Calculated properties

| Formula | Symmetry | System | Method | Lattice constant a [Å] | Lattice constant c [Å] | observed |
|---|---|---|---|---|---|---|
| Ni₃Pb₂S₂ | No. 166 | (0001) biaxial strain, ε∥ = -1.5% | PBEsol | 5.467 | 13.70 | unstrained Ni3Pb2S2 (β, shandite, R-3m): a = 5.576, c = 13.658 Å (298 K, natural specimen, X-ray diffraction) |